Computed values

compound & system & functional & remark & indium 3d5/2 ionisation energy referred to the adsorbate-free surface's vacuum level after calibration against a single measured line [eV] \\
\hline
pristine surface of amorphous InGaZnO$_{4}$ & surface In atom (bonded to 3 O, and to C of the adsorbate; 0.5 Å below the adsorbate-free surface's top heavy atom) beside reacted ZnEt2 (split into C2H5Zn (on O) and C2H5 (on In)), surface coverage 0.86 nm⁻² & HSE06 ΔSCF on r2SCAN+rVV10 geometries & its lab check passed, but had no case like this; one small patch, and a learned potential made the glass; its calibration, in a metal, may not carry over; other products may be lower & 450.24 \\